{"formula": "NbBiBa2O6", "sg": "R-3", "xc": "DFT-PBEsol", "volume [Å³/atom]": 16}
{"formula": "MnNbAl", "sg": "P63/mmc", "xc": "DFT-HSE06", "calculated band gap [eV]": 0.0}
{"formula": "Pd4La2Mg3Li", "sg": "C222", "xc": "PET-MAD-S 1.6 (machine-learned potential)", "transverse speed of sound in a polycrystal [km/s]": 1.831, "elastic Debye temperature [K]": 222.8}
{"formula": "Li2BaSe2", "sg": "I4/mmm", "xc": "PET-OMAD-S (machine-learned potential)", "shear modulus (Hill average) [GPa]": 23.24, "Young's modulus (Hill average) [GPa]": 58.00, "elastic constant C11 [GPa]": 80.86, "elastic constant C12 [GPa]": 12.29, "elastic constant C13 [GPa]": 22.33, "elastic constant C33 [GPa]": 69.37}